First-principles data

When TaVAl<sub>6</sub> in P4/mmm, #123 is calculated with HSE06 (remark: doubtful: it includes the strain energy of another functional's geometry), the formation energy per atom is -0.39 eV per atom.

We ran vdW-DF-cx on cadmium selenide in P4<sub>2</sub>/mnm, #136 and found that its formation energy per atom is -0.49 eV per atom. As measured, CdSe (P63mc) has a formation enthalpy of -144.8 kJ/mol.

We ran PBEsol on MgZnGe<sub>4</sub>O<sub>10</sub> in C2, #5 and found that its formation energy per atom is -1.85 eV per atom.

When CsKMg2SbAs in Imm2 is calculated with HSE06, the formation energy per atom is -0.71 eV per atom.